Calculated properties

Within DFT (r2SCAN), CsPbPO4 in Pnma (at 300 K) is found to have an anharmonic phonon line width in % of frequency (heat-capacity-weighted average) of 5.3.
Co1 Ga1 Mg2 Sr1 in P4/mmm was studied in r2SCAN with spin–orbit coupling, where its orbital moment of Co for a-axis magnetisation equals 0.064 Bohr magnetons.
Within r2SCAN with spin–orbit coupling, ZrSiTe in P4/nmm (remark: The undoped crystal's own electrons and holes change the coefficient by 10 μV/K or more up to 10²¹ per cm³ at 300 K, up to 10²¹ at 600 K and up to 10²¹ at 900 K, and the second set's often at heavier doping and lower temperature too. Those values, of which some even have their sign reversed, hang on the overlap, and on giving electrons and holes the same relaxation time. r2SCAN can close a real gap. HSE06 gives these bands no gap) is found to have a Seebeck coefficient at zero doping and T = 300 K of -4 μV K⁻¹ and a Seebeck coefficient at zero doping and T = 600 K of -8 μV K⁻¹.
Within r2SCAN+rVV10 shifted to the HSE06 gap, Mo2 S2 Se4 W1 in P3m1 is found to have a coefficient of direct absorption for 589 nm light of 11 per μm.
Within r2SCAN+rVV10 shifted to the HSE06 gap, Ba1 Br6 In2 Pb1 in R3 is found to have a direct absorption onset at α = 10 μm⁻¹ of 3.84 eV.
Within r2SCAN+rVV10 with HSE06 band edges, monoclinic As2Se3(010)/cubic PbSe(110) (remark: this method missed its lab check) is found to have a conduction band offset (As2Se3 relative to PbSe) of 0.60 eV.
Within r2SCAN+rVV10, Ag1 Cl8 K2 Pu1 in P2/m is found to have a calculated Eg (with SOC) of 0.39 eV.
Within DFT (r2SCAN), Ir1 Rh1 Ta1 V1 in I-4m2 is found to have an electric field gradient Vzz at Ta of -3.44 ×10²¹ V/m², an asymmetry parameter η of the Ta EFG tensor of 0.30, a size of the Ta NMR quadrupolar coupling CQ of 264 MHz and a position of the highest-frequency peak in the tantalum NQR spectrum of 56.0 MHz.
Fe1 Mn2 in I4/mmm was studied in r2SCAN with spin–orbit coupling, where its magnetic anisotropy constant K equals -2.56 MJ/m³ and its magnetic anisotropy ΔE equals -0.21 meV per magnetic atom.
Within r2SCAN with HSE06 band edges, Eu on Ba's site in Ba2ZnMoO6 in Fm-3m (in the growth that favours it most) (remark: further charges may be stable) is found to have a formation energy (charge +1, Fermi level at VBM) of -1.42 eV and a formation energy (charge 0, Fermi level at VBM) of 0.67 eV.
GeS in P3m1 was studied in r2SCAN+rVV10, where its one-dimensional r.m.s. amplitude of vibration of germanium atoms at 298 K equals 0.132 Å and its one-dimensional r.m.s. amplitude of vibration of sulfur atoms at 298 K equals 0.132 Å.
Within DFT (r2SCAN), the 197Au Mössbauer parameters of Al5 Au1 Rh4 in P4/mmm is found to have an Au quadrupole splitting of 0.76 mm/s, an electric field gradient Vzz at Au of 7.21 ×10²¹ V/m² and an asymmetry parameter η of the Au EFG tensor of 0.00.
γ-CuI in F-43m (on the r2SCAN+rVV10 structure) was studied in r2SCAN+rVV10 with independent particles and G0W0's gap, at 589 nm, where its real part of the refractive index equals 2.37. Experiment gives CuI (F-43m) a refractive index of 2.321 (at 632.8 nm).
Within DFT (r2SCAN), the 197Au Mössbauer parameters of Au1 Cu6 Ni2 in R-3m is found to have an Au quadrupole splitting of -0.81 mm/s, an electric field gradient Vzz at Au of -7.66 ×10²¹ V/m² and an asymmetry parameter η of the Au EFG tensor of 0.00.
Within DFT (r2SCAN), the 193Ir Mössbauer parameters of Ba1 Ge2 Ir1 Ru1 in I-4m2 is found to have an Ir quadrupole splitting of 2.70 mm/s, an electric field gradient Vzz at Ir of 17.5 ×10²¹ V/m² and an asymmetry parameter η of the Ir EFG tensor of 0.00.
Within r2SCAN+rVV10 shifted to the HSE06 gap, C6H12O4 in P2/c is found to have a direct absorption onset at α = 10 μm⁻¹ of 9.31 eV.